Calculated properties

## bixbyite yttrium oxide, complex formed by Hf replacing Y and N replacing O, charge -1, C1 symmetry
HSE06 at r2SCAN's lattice results
nitrogen–hafnium bond distance in the defect center: 2.029 Å